First-principles data

* In9Ni2Rb [P6/mmm], (10-11)-oriented surface, spin-restricted: DFT-r2SCAN workfunction 3.5 eV
* LiMo2O4 [Imma]: r2SCAN+U density 5.24 g/cc, energy relative to the most stable decomposition products 33 meV atom⁻¹
* In3AgP2Se2 [P-4m2]: r2SCAN+rVV10 G 20 GPa, E 54 GPa
* Rh2FeGe [I4/mmm]: DFT-r2SCAN G 82 GPa, E 218 GPa
* calcium orthostannate [Pbca], spin-restricted: r2SCANh enthalpy of formation -2.7 eV per atom
* BeOsW [Pnma]: DFT-r2SCAN volume per atom 13 Å3/atom
* Cu2MgP2O8 [P-1]: r2SCAN+U computed direct gap E_g^dir 2.47 eV
* Sr5B4SeO14 [P4/mnc]: DFT-r2SCAN volume per atom 12 Å3/atom
* ZrHf3O [Cm]: DFT-r2SCAN volume per atom 19 Å3/atom
* Ru8Zn2Bi6O27 [C2]: DFT-r2SCAN volume per atom 12 Å3/atom
* Zr3Sc5N8 [R-3m]: DFT-r2SCAN enthalpy of formation -2.1 eV per atom
* NaRhPb2 [Cmcm], (021) surface: DFT-r2SCAN workfunction 2.6 eV
* Co3Fe2Mn [P4/mmm]: PBEsol+DMFT at 600 K with a fixed double counting share of the density of states projected onto magnetic ions at the poorer gap edge in dynamical mean-field theory (0 if there is no gap or a wide band sets it) 0.00 %, average long-lived magnetic moment of the Mn atoms from DMFT 3.38 μ_B
* Fe7Sc3B2 [P63/mmc], u: 6.6, double counting: fixed, bands: pbesol, kelvin: 600: PBEsol+DMFT at 600 K with U = 6.6 eV and a fixed double counting, paramagnetic PM-state E_gap (DMFT) 0.0 eV, DMFT quasiparticle mass enhancement m*/m_b 2.31, coefficient of the T-linear electronic heat capacity per formula unit in DMFT 136.2 mJ/(mol K²), DMFT long-time local moment along one axis in the paramagnetic state, maximum over sites 1.01 μ_B, largest equal-time local moment along one axis in DMFT 2.08 μ_B
* zinc-blende GaBi [F-43m]: r2SCAN+rVV10 K_0 45 GPa
* MnHf2Si2 [P4/mbm]: DFT-r2SCAN highest magnetic moment on any atom 3.17 μ_B, saturation magnetisation μ_0M_s 0.37 T, magnitude of the spin polarisation P at the Fermi energy 27 %, min(E_non-FM) − E_FM 62 meV per magnetic atom